Simulation summary

Crystal  Case  Functional  Remark  Initial-state O 1s binding-energy shift (relative to its element's mean in the defect-free film) [eV]  Initial-state O 1s binding-energy shift (relative to the same atom without the defect) [eV]
amorphous In-Ga-Zn oxide (In:Ga:Zn = 5:1:6)  O atom (bonded to 1 In, 1 Ga and 2 Zn; 3.44 Å from the defect) at an O vacancy holding two H (charge 0; as two H on metals; the missing O was bonded to 4 Zn; nearest metals Zn at 1.9 Å, Zn at 1.9 Å, Zn at 1.9 Å, Zn at 2.2 Å and Ga at 3.5 Å)  r²SCAN  not checked against measurements; a learned potential made the glass; with the core hole its sign may differ  -0.16  -0.03